Simulation summary

Q: What does rev-vdW-DF2 give for the reaction Ti(N(CH3)2)2Cl2* → Ti(N(CH3)2)2Cl* + Cl* on Al-terminated γ-TiAl(110) precovered with 19.0 Ti per nm² (lateral cell area: 1.37 nm²) (remark: the surface itself rearranges; the layer rearranges into a lower form than its reference; further bonds break past the saddle)?
A: The Ti–Cl distance in the transition state, breaking bond is 2.98 angstrom, the absolute value of the transition-state imaginary frequency, frozen slab is 79 1/cm and the ZPVE correction to the forward barrier height is -0.01 eV.